DFT results

Q: What does PET-MAD-S 1.6+D3(BJ) (machine-learned potential) give for W4Se5Te3 [P3m1] (+1.5% biaxial strain in the (0001) plane, other dimensions held)?
A: The strain energy is 5.570 meV atom⁻¹ and the mean in-plane stress (negative in compression) is 2.557 GPa.

Q: What does PET-OMat-S (machine-learned potential) give for In3AlGa2As6 [P31m]?
A: The average volume per atom is 26.7 Å³/atom.

Q: What does SevenNet-0 (machine-learned potential) give for Ga4P2AsSb [Amm2] (+1.5% [100] uniaxial strain)?
A: The strain energy is 1.144 meV atom⁻¹ and the uniaxial stress (tension positive) is 1.043 GPa.

Q: What does PET-MAD-S 1.6 (machine-learned potential) give for Cs2CuBiCl6 [P4/mmm]?
A: The formation enthalpy is -1.48 eV/atom.

Task: estimate the GGA-PBE result for KScZr2O6 [Amm2].
Answer: average volume per atom 14.4 Å³/atom

Task: estimate the GGA-PBE result for ZrPtGe [F-43m].
Answer: calculated Eg^dir 1.763 eV

Task: estimate the GFN1-xTB (tight binding) result for W3ZrS6Se2 [Imm2].
Answer: density of electronic states g(E) within roughly 0.4 eV on either side of the Fermi level 0.341 states/eV per atom

Task: estimate the MACE-MPA-0 (machine-learned potential) result for GaSn2 [Fm-3m].
Answer: elastic stiffness coefficient c11 47.76 GPa, elastic stiffness coefficient c12 36.90 GPa and elastic stiffness coefficient c44 -7.37 GPa